{"compound": "PtV2P2Br2", "space_group": "C2/m", "system": "-1% uniaxial strain along [100]", "method": "SevenNet-l3i5 (machine-learned potential)", "energy relative to the unstrained cell [meV/atom]": 0.423, "uniaxial stress, positive in tension [GPa]": -0.695}
{"compound": "O1-nickel dioxide", "space_group": "No. 164", "system": "+0.5% (0001) biaxial strain", "method": "PBE+D3(BJ)", "energy relative to the unstrained cell [meV/atom]": 0.509, "mean in-plane stress, positive in tension [GPa]": 1.885}
{"compound": "gallium arsenide", "system": "-4.5% axial strain in the [111] direction", "method": "GGA-PBE", "energy relative to the unstrained cell [meV/atom]": 18.93, "uniaxial stress, positive in tension [GPa]": -5.571}
{"compound": "Rb2PbO3", "space_group": "No. 36", "system": "-3% (001) biaxial strain", "method": "GGA-PBE", "energy relative to the unstrained cell [meV/atom]": 10.36, "mean in-plane stress, positive in tension [GPa]": -2.640}